Computed values

Within r2SCAN, interstitial H near Si3N4 on polar Al0.25Ga0.75N faces (N-face Al0.25Ga0.75N(000-1)/a-Si3N4 interface 2, 0.1 Å inside the Si3N4, first shell of 1 N for defect charge +1 and 1 Si for -1) (remark: one site in one model; one charge is only metastable; includes a wider rearrangement of the stack; its depth differs with its charge; the same calculation in HSE06 missed its lab check) is found to have a +1/-1 CTL relative to the Al0.25Ga0.75N VBM of 3.07 eV. interstitial O near the Al2O3/Al0.25Ga0.75N(0001) interface (interface 1: Ga-polar Al0.25Ga0.75N (0001) vs. amorphous Al2O3, site 3.8 Å inside the Al2O3, bonded to 2 Al + 1 O when charged 0, to 3 Al when charged -2) was studied in TASK (remark: one site in one model; the same calculation in HSE06 missed its lab check), where its 0/-2 CTL relative to the Al0.25Ga0.75N VBM equals 0.79 eV. N replacing O near the interface of SiO2 on the polar Al0.25Ga0.75N surfaces (N-face (000-1) Al0.25Ga0.75N/a-SiO2 interface 2, site 5.5 Å into the SiO2, bonded to 2 Si) was studied in TASK (remark: one site in one model; the same calculation in HSE06 missed its lab check), where its +1/0 CTL relative to the Al0.25Ga0.75N VBM equals 1.64 eV.